First-principles data

LaYAgZn intermetallic in F-43m, no. 216, nickel atom occupying a silver lattice site (NiAg), 1 out of 8 by BEEF-vdW (remark: doubtful: it includes the strain energy of another functional's geometry) => substitution energy -0.1 eV
Ta2RuNiSi2 in R3m, neutral Ru vacancy, 24-atom cell, from the pure elements by r2SCAN => formation energy 2.7 eV
hafnium palladium arsenide Hf6PdAs2 in P31m, no. 157, tantalum atom occupying a hafnium lattice site (TaHf) (4-fold site), 1 out of 18 by r2SCAN => density of states within about 0.4 eV of the Fermi level 0.554 states/eV per atom
ScCuO2, (11-20) film, about 10 Å thick, with In for the outermost Sc by PBEsol => computed smallest direct gap 1.063 eV
AuIn8Bi2 intermetallic, (100)-oriented film, with a thickness of about 8 Å, orientation given in the ordered crystal's own axes by v2-sregTM => computed band gap 0.0 eV
ZrCo2Ni4 intermetallic in I4/mmm, no. 139, (101) slab, t_film = 11.0 Å by AM05 => magnetic moment 0.6 μB/atom
InGaAl2O6 in C2/c, (001) surface, 10.4 Å film by PBEsol => electron affinity 5.3 eV
cadmium mercury telluride CdHg2Te3 in I-4m2, no. 119, (100) slab, t_film = 6.9 Å by r2SCAN+D4+SOC (remark: doubtful: it includes the strain energy of another functional's geometry) => surface energy 0.3 J/m2
Sn2Hf3S7Se3 in P3m1, no. 156, arsenic atom occupying a selenium lattice site (AsSe) (site 3 of 3), 1 out of 9 by r2SCAN+rVV10 (remark: doubtful: it includes the strain energy of another functional's geometry) => substitution energy 1.7 eV
yttrium tantalum nitride YTaN2 in Pnma, no. 62, titanium atom occupying an yttrium lattice site (TiY), 1 out of 8 by HSE06 => substitution energy 1.8 eV
La6RhSn2 in P31m, neutral La vacancy (12-fold site), 27-atom cell by optPBE-vdW => density of states within about 0.4 eV of the Fermi level 1.151 states/eV per atom
Co2NiAg intermetallic in P4mm, no. 99 by PBEsol => formation energy 0.2 eV/atom
Ru2PtNiAl4 in P4mm by PBEsol => volume 13 Å³/atom
In2NP in P3m1, no. 156, neutral hydrogen interstitial defect (H_i), 32-atom supercell, referenced to the pure elements by PBEsol => formation energy -0.1 eV
Si6C5Ge in P-4m2, neutral C vacancy (site 2 of 3), 48-atom cell, from the pure elements by PET-OMat-S (machine-learned potential) (remark: doubtful: a label or description may not fit the structure that was computed) => formation energy 0.4 eV
titanium tantalum carbide Ti5Ta3C4 in Cm, no. 8, boron atom occupying a carbon lattice site (BC) (next to 2 Ta and 4 Ti), 1 out of 8 by r2SCAN => density of states within about 0.4 eV of the Fermi level 0.564 states/eV per atom
MnAl6 in Cmcm, In substituting for Al (site 1 of 3), 1 in 24 by PBEsol => density of states within about 0.4 eV of the Fermi level 0.348 states/eV per atom
NpSi in Cmcm, (001) surface, 6.8 Å film by HSE06 => computed band gap 0.0 eV
Ti6Ir7Al16 in Fm-3m, Cd substituting for Al (13-fold site), 1 in 16 by r2SCAN => lattice constant a 12.14 Å, mean distance from the doped site to its 13 nearest neighbours 2.905 Å, change in volume per atom 1.472 %
Ti3Ta3Si4 in C2 by r2SCAN+SOC => density of states within about 0.4 eV of the Fermi level 0.341 states/eV per atom
PbCd3Se2Te2 in Cm, As substituting for Te (next to 4 Cd), 1 in 8 by HSE06 (remark: doubtful) => net spin moment of the cell 0.003 μB, largest spin moment on one atom 0.001 μB
VTeI in P21/m, no. 11, nanosheet, thickness 1 layer by HSEsol => computed band gap 1.1 eV
Ga2Al5N7 in Imm2 by MACE-MPA-0 (machine-learned potential) => formation energy -1.2 eV/atom
CsClF2 in R-3m, no. 166, iodine atom occupying a chlorine lattice site (ICl), 1 out of 8 by PBEsol => substitution energy -0.9 eV
PtCs2Cl2Br2 in Pmm2, no. 25, neutral chlorine vacancy defect (VCl), 28-atom supercell, referenced to the pure elements by r2SCAN => formation energy 3.0 eV
CaBa2SeO6 in Fm-3m, no. 225, (110) slab, t_film = 8.7 Å by PBEsol => electron affinity 3.3 eV
Mg3S2Se in Immm, no. 71, (100) slab, t_film = 9.3 Å by HSE12s => computed smallest direct gap 2.130 eV
Mg2Pt3Pd8 intermetallic in P-1, no. 2, neutral antisite platinum on the palladium sublattice (PtPd) (next to 2 Mg, 8 Pd and 2 Pt), cell size N_atoms = 26 by vdW-DF-cx => density of states within about 0.4 eV of the Fermi level 1.095 states/eV per atom
GeSi3C in R3m, no. 160, gallium atom occupying a silicon lattice site (GaSi) (site 3 of 6), 1 out of 18 by r2SCAN (remark: doubtful) => mean distance from the doped site to its 4 nearest neighbours 2.311 Å
PdCo9B4P2 in Cmme, no. 67, middle dopant pair by MACE-MPA-0 (machine-learned potential) => interaction energy of the pair (negative for attraction) -0.293 eV
Mn2Fe3Al4 intermetallic in P-3m1, no. 164, (10-10) slab, t_film = 3.5 Å by r2SCAN => work function 4.1 eV
CaLa5S8 in I-4, neutral Ca-on-La antisite (site 1 of 2), 28-atom cell, from the pure elements by PET-OMat-S (machine-learned potential) => formation energy -0.1 eV